Calculations on the reaction RhO(EtCp)* → Rh(EtCp)* + O* on Rh(100) with RPBE//rev-vdW-DF2 (remark: this method puts whole depositions too far uphill; a bond is so stretched that an adsorbate may be little more than its pieces) yield an energy change of the surface reaction, each species adsorbed on its own of -0.73 eV.
Calculations on the reaction Ni(tmeda)Cl* → NiCl* + tmeda* on Al-terminated NiAl(100) (tmeda: tetramethylethylenediamine) with r2SCAN+rVV10//rev-vdW-DF2 (remark: the same calculation in rev-vdW-DF2 missed its lab check; no saddle was found on the path) yield a maximum energy along the proposed reaction path, relative to the adsorbed reactant of 0.63 eV.